Computed values

monoclinic VMoAs4 in Cm, (010) surface plane, 9.8 Å thick / BEEF-vdW (remark: doubtful: it includes the strain energy of another functional's geometry) / surface energy 1.38 J/m2
YCuP, (11-20) film, film thickness ~8 Å, plane indexed on the ordered lattice, Ag replacing the outermost Cu atoms / HSE / density of states within about 0.2 eV of the Fermi level 0.356 states/eV per atom
tetragonal In4Ga2P3As3 in P-4m2 / HSE / theoretical widest gap near the Fermi level 1.058 eV / theoretical gap between filled and empty levels 1.058 eV
HfCr3Zn2N2 in Cm / GGA-PBEsol / formation energy -0.45 eV/atom
rhombohedral Co3Sn2Se2 in R-3m, I_Se defect, site fraction 1/8 / HSE (remark: doubtful: the run may have ended in a false, metastable or unconverged electronic or spin state) / density of states within about 0.4 eV of the Fermi level 0.163 states/eV per atom / spin polarisation near the Fermi level 19.26 % / net spin moment of the cell 16.95 μB / largest spin moment on one atom 1.769 μB
tetragonal SrScPd2Al in I-4m2, Pb_Al defect, site fraction 1/5 / r²SCAN / substitution energy 0.37 eV
HgSb2, (110) film, ca. 10 Å thick, outermost antimony exchanged for bismuth / GGA-PBEsol / mean distance to the nearest neighbour 2.924 Å / height between the outermost atoms 8.356 Å / distance from a replaced site to the nearest atom of the rest of the film 2.968 Å
TaRuNi4 in F-43m, Co substituting for Ru, 1 in 4 / GGA-PBEsol / substitution energy 0.20 eV
Pt3Se4Te2, Bi_Pt defect (next to 3 Se and 3 Te) in a sheet, site fraction 1/9 / TM / net spin moment of the cell 1 μB / largest spin moment on one atom 0.094 μB
monoclinic Ga7P4As3 in Cm, Ge_As defect (site 2 of 3), site fraction 1/9 / r²SCAN+rVV10 / substitution energy 1.48 eV
monoclinic Cu11Ga3 in Pm, neutral V_Cu defect (site 3 of 6), 28-site supercell, μ_Ga at the Ga-rich limit / SevenNet-l3i5 (machine-learned potential) / formation energy 0.58 eV
LiLaPtSn in F-43m, Ir substituting for Pt, 1 in 8 / r²SCAN / substitution energy 1.26 eV
trigonal Hf2NiCu3Al2 in P3m1, (11-20) surface plane, 4.1 Å thick / vdW-DF / density of states within about 0.2 eV of the Fermi level 0.710 states/eV per atom
tetragonal TiAl3N4 in I4/mmm, (100) surface plane, 4.1 Å thick / r²SCAN / work function 2.08 eV
tetragonal Pd5AuCu2 in I4/mmm, Ni_Cu defect, site fraction 1/8 / r²SCAN+rVV10 / substitution energy 0.41 eV
hexagonal NpIrSn in P-62m, (10-10) surface plane, 19.0 Å thick / GGA-PBEsol / work function 3.38 eV